Computed values

* P4/nmm SmSF(001)/I4_1/a AgTcO4(001) stack: r2SCAN+rVV10 work of separation 0.747 J/m², shortest distance across 2.53 Å, interface dipole 0.209 eV
* Fm-3m PbSe(111) on P63mc ZnS(0001)A [4H polytype], fit 2: r2SCAN+rVV10 with HSE06 band edges valence offset (film less substrate) 2.38 eV, conduction offset (film less substrate) -0.751 eV